Calculated properties

tetragonal MnCoCs2F6 (space group #139) by r2SCAN+rVV10 => exchange splitting of the conduction band minimum 2.30 eV
hexagonal AgMgSc (space group #189) by GGA-PBE => theoretical density 4.65 g/cc, cohesive energy per atom 2.92 eV per atom, DOS at E_F 0.95 per eV per atom
tetragonal CaK4As2 (space group #115) by HSE06 hybrid DFT => calculated band-gap energy 1.27 eV
hexagonal Sn3IrRh2Y3 (space group #189) by r2SCAN meta-GGA => magnetic moment per atom 0.00 Bohr magnetons per atom
rhombohedral IrCa4O6 (space group #167) by HSE06 hybrid DFT => calculated band-gap energy 1.36 eV
K3RuO4 (space group I-42m) by r2SCAN meta-GGA => magnetic moment per atom 0.00 Bohr magnetons per atom
hexagonal Co9H (space group #186) by r2SCAN meta-GGA => calculated band-gap energy 0.00 eV
CsNaSe (space group P4/nmm) by HSE06 hybrid DFT => calculated direct band gap 3.10 eV, theoretical density 3.84 g/cc, energy relative to the most stable decomposition products -35 meV atom⁻¹
orthorhombic SnKI3 (space group #62) by r2SCAN meta-GGA => modulus of elasticity in shear 6 GPa, elastic modulus (E) 17 GPa
monoclinic ZnLi2GeO4 (space group #7) by r2SCAN meta-GGA => E_f -2.04 eV per atom
rhombohedral Po3O4Te2 (space group #166) by r2SCAN+rVV10 => magnetic moment per atom 0.00 Bohr magnetons per atom
orthorhombic Be2Ir5MgB2 (space group #65) by GGA-PBEsol => E_f -0.44 eV per atom
tetragonal MoMnS4 (space group #82) by GGA-PBE => theoretical density 2.90 g/cc, energy relative to the most stable decomposition products 330 meV atom⁻¹, cohesive energy per atom 4.15 eV per atom
WSbO5F (space group Cc), temperature: 1200 by PET-MAD corrected by r2SCAN => average coefficient of linear thermal expansion between 300 K and 1200 K from MD simulations using a DFT-corrected machine-learning potential 4.4 ×10⁻⁶ K⁻¹, max-to-min spread Δα of the lattice-parameter expansion coefficients between 300 and 1200 K in MD simulations using a DFT-corrected interatomic potential 6.3 ×10⁻⁶ K⁻¹, magnitude of the average coefficient of linear thermal expansion between 300 and 1200 K 4.4 ×10⁻⁶ K⁻¹
Mn3HF5 (space group Pmn21) by a study of an altermagnet's splitting in HSE06 (with r2SCAN+U's k-mesh correction) (remark: from a coarse k-mesh) => mean AM spin splitting at the HSE06 level 0.076 eV
tetragonal RbCsSe (space group #76) by r2SCAN+rVV10 => magnetic moment per atom 0.00 Bohr magnetons per atom